Computed values

Task: estimate the r2SCAN ΔSCF on r2SCAN+rVV10 geometries result for a C atom (bonded to H and 2 O) of intact adsorbed HCOOH on F-terminated amorphous HfO2 (6.7 F nm⁻²) (adsorbed at a surface density of 0.84 × 10¹⁴ per cm²) (remark: not checked against measurements; one small patch, and a learned potential made the glass; the surface is metastable, as it has a lower form; at best metastable, as a reacted form is lower; a bond of the surface opens).
Answer: initial-state part of the C 1s shift (relative to C bonded to H and 2 O in gaseous HCOOH) 1.64 eV

Q: What does r2SCAN ΔSCF on r2SCAN+rVV10 geometries give for a C atom (in CH3; bonded to 3 H, and to Al of the surface) of the adsorbed product of the step SiMe3* → SiMe2* + Me* (earlier: SiMe3(NMe2) dissociates at its bond to NMe2) on bare Al(111) slab (adsorbed at a surface density of 0.91 × 10¹⁴ per cm²) (remark: not checked against measurements; the product may have lower forms)?
A: The initial-state part of the C 1s shift (relative to C bonded to 3 H and Si in gaseous SiMe3(NMe2), after adding the adsorbate-free surface's work function) is 0.03 eV.

Q: What does r2SCAN ΔSCF on r2SCAN+rVV10 geometries give for a C atom (bonded to 3 H and C) of intact adsorbed HNEtMe on TiN(100) (clean surface) (adsorbed at a surface density of 0.86 × 10¹⁴ per cm²) (remark: not checked against measurements)?
A: The initial-state part of the C 1s shift (relative to C bonded to 3 H and C in gaseous HNEtMe, after adding the adsorbate-free surface's work function) is 0.81 eV.

Q: What does r2SCAN ΔSCF on r2SCAN+rVV10 geometries give for a C atom (in C12H9Co2O6; bonded to O and Co; C-O 1.23 Å, C-Co 1.66 Å) of reacted dicobalt hexacarbonyl tert-butylacetylene (split into C12H9Co2O6 (on N and Si) and H (on N)) on bare β-Si3N4(0001) (coverage 0.67 per nm²) (remark: not checked against measurements; the surface is metastable, as it has a lower form; other products may be lower)?
A: The initial-state part of the C 1s shift (relative to C bonded to O and Co in gaseous CCTBA, a mean over 6 such atoms) is 0.82 eV.